baddeleyite-type HfO₂, N replacing O, 3-fold Hf-coordinated O site, mean distance 2.08 Å, total magnetic moment 0 μB for q = +3 and 1 μB for q = +2, metastable configuration for q = +2 | DD-r2SCAN (remark: one charge is never the lowest (negative U); a lower electronic state was found; such values missed their lab check) | Franck–Condon relaxation energy in charge state +3 after a vertical transition from charge state +2 2.00 eV | Franck–Condon relaxation energy in charge state +2 after a vertical transition from charge state +3 4.24 eV
monoclinic P21/c Hf₀.₅Zr₀.₅O₂ doped with 12.5% C on the cation sites, zero stress, one Hf₁₄Zr₁₄C₄O₆₄ special quasirandom structure (SQS) | r2SCAN+rVV10 | average clamped static dielectric constant 15.7 | smallest principal component of the clamped static dielectric tensor 14.6 | median principal value of the static relative permittivity tensor, constant strain 15.6 | ε_max^S (static, largest principal value) 16.9
bare (111) face of copper, reaction [CH3S]* + Ru(tmm)(CO)3 → [CH3S]Ru(tmm)(CO)2* + CO (Ru(tmm)(CO)3 = tricarbonyl(trimethylenemethane)ruthenium) at a full inhibitor layer of methanethiol (bound by MeSH → CH3S* + ½ H2; 6.1 per nm²), less one molecule per cell,, 1.48 nm² surface unit cell, gas-phase pressure of 10 Pa | transition-state theory on optB88-vdW//r2SCAN+rVV10 (remark: not checked against measurements; the separated products may be too high; with estimated vibrations) | activation energy from the local Arrhenius slope for gaseous product desorption at 250 °C 0.74 eV | log10 of the first-order rate constant for desorption of the gaseous product in s⁻¹ at 250 °C 6.9
CdTe [F4̄3m], stretched along [100], otherwise unconstrained | RPBE | true tensile stress at 30% strain 8.44 GPa
adsorbed Al(N(CH₃)₂)3 on the aluminum-terminated (100) surface of RuAl | detailed balance with unit sticking on optB88-vdW//rev-vdW-DF2 (remark: the same calculation in rev-vdW-DF2 missed its lab check on binding energies) | log10 of the desorption rate constant in s⁻¹ at 200 °C -11.9 | log10 of the desorption rate constant in s⁻¹ at 300 °C -6.4 | log10 of the desorption rate constant in s⁻¹ at 400 °C -2.5
F-adsorbed Ge(100) (θ = 3.1 F/nm², clean starting surface: p(2×2), buckled dimers), reaction HF(g) → F(surface) + 1/2 H2(g), 1.28 nm² supercell | HSE06//r2SCAN+rVV10 (remark: r2SCAN+rVV10 missed its lab check on metals) | average reaction energy from zero to this coverage -0.77 eV
amorphous In-Ga-Zn-O (In:Ga:Zn = 1:1:2), Ga atom (neighbours O at 1.85, 1.85, 1.88 and 1.89 Å; nearest metal Ga at 2.74 Å; 5.07 Å from the defect) at an O vacancy (charge +1; the missing O was bonded to 1 In, 1 Ga and 2 Zn; nearest metals In at 1.8 Å, Zn at 2.4 Å, Zn at 2.4 Å, Ga at 2.7 Å and Zn at 3.4 Å) | LAK on r2SCAN geometries (remark: a learned potential made the glass; this form is never the stable one in HSE06) | s-projected atomic spin population (PAW sphere) 0.002 electrons | α minus β p-electron population in the atom's PAW sphere 0.004 electrons | spin-up minus spin-down d occupation in the atom's PAW sphere 0.001 electrons
O vacancy near the interface of monoclinic-phase HfO₂(001) on an amorphous SiO₂ layer, 2.6 Å into the monoclinic HfO2 from interface 2, at a site bonded to 4 Hf, Fermi level at the VBM of monoclinic HfO2, against O2 molecules | r²SCAN (remark: one site in one model; not checked against measurements) | defect formation energy in charge state +2 0.30 eV | defect formation energy in charge state +1 3.37 eV | defect formation energy in charge state 0 6.68 eV
3C-CSi, silicon–carbon divacancy, 3C polytype, charge +1, spin 3/2, about C3v symmetry, nucleus: C with 3 Si at 1.84 to 1.85 Å, with the most spin, mean of 3 alike | PBEsol on HSE06 geometries (remark: a state with opposed spins is lower; not HSE06's ground state) | carbon-13 contact hyperfine coupling 29.3 MHz | dipolar part of the ¹³C hyperfine interaction, (A∥ − A_iso)/2 19.1 MHz | Voronoi atomic spin population ρ 0.691 electrons
pseudomorphic Ir on Cu(110), 2 monolayers | r2SCAN+rVV10 | electron work function 5.47 eV | shortest interfacial bond length to substrate Cu 2.66 Å | net atomic charge from Bader analysis, per first-layer atom -0.16 e | absolute value of the Hirshfeld-projected spin moment per atom, top layer 0.00 μ_B | d-band center of the top layer relative to the Fermi level -2.64 eV
the reaction 1/2 [RhCl(PF3)2]2(g) + 1/6 B2H6(g) → Rh(s) + 1/3 BCl3(g) + 2 PF3(g) + 1/2 H2(g) | ωB97M(2) with measured sublimation enthalpies (remark: the same calculation in ωB97M-V missed its lab check) | heat of reaction at 298 K (ΔH) 0.61 eV
amorphous In-Ga-Zn-O (In:Ga:Zn = 10:1:1), O atom (bonded to 3 In; 3.19 Å from the defect) at an O vacancy (charge 0; the missing O was bonded to 2 In and 1 Zn; nearest metals In at 1.7 Å, In at 1.9 Å, Zn at 2.1 Å, In at 3.4 Å and In at 3.5 Å) | r²SCAN (remark: such values missed their lab check; a learned potential made the glass; it may ionize in a larger cell) | ¹⁷O C_Q -3.74 MHz | electric-field-gradient (EFG) asymmetry η 0.58
fluorinated rutile TiO₂(110) (5.2 terminal F/nm², 5.2 bridging F/nm²), etch step *TiF2 + HCl(g) → *TiF2-Cl + H (on 1 O) (HCl splitting its H-Cl bond), site with four Ti–O bonds (1.86, 1.90, 1.90, 2.02 Å) and two Ti–F bonds (1.97, 1.97 Å) on one Ti in the starting structure, 1.15 nm² per cell | transition-state theory on RPBE//r2SCAN+rVV10 (remark: not checked against measurements; a lower path may exist; a surface atom is also pulled from its site; sensitive to the slab's thickness; the surface is metastable, as it has a lower form) | log10 of the reaction rate per free site (s⁻¹) from the gas at 1 Torr and 25 °C -31.0 | log10 of the reaction rate per free site (s⁻¹) from the gas at 1 Torr and 250 °C -16.9 | log10 of the reaction rate per free site (s⁻¹) from the gas at 1 Torr and 600 °C -9.2
gaseous MoO(acac)2, name: bis(acetylacetonato)oxomolybdenum | PBE0-D3(BJ)//ωB97X-D3(BJ) (remark: not checked against measurements; a ground state's spin is unsure) | EA (adiabatic) 0.86 eV | negative-ion vertical detachment energy 1.36 eV
aqueous cleavage of the Sc-N bond of Sc(OH)2(H2O)-NHSc(OH)2(H2O) (a cluster model of ScN) by H2O2 (keeping its O-O bond), 3 additional explicit water molecules, 1 M etchant, pathway in which the metal first binds the incoming group | ωB97M-V/C-PCM//B3LYP-D4 (remark: this method missed its lab check; the metal has fewer neighbors than in many solids, so may react far more easily than its film; the metal may hold too few waters; ωB97M-V's barriers on metals are below measured ones; forms with a further bridge, which can be much lower, were left out) | activation free energy at 25 °C (largest rise from the reactants or any earlier minimum) 66.9 kJ mol⁻¹ | log10 of the per-bond transition state theory rate in s⁻¹ at 25 °C in 1 M etchant 1.1
SiICH3 adsorbed on Si-terminated TaSi2(10-12) | rev-vdW-DF2 (remark: some starts fell apart, so it may be short-lived) | adsorbate Si–I bond length 2.61 Å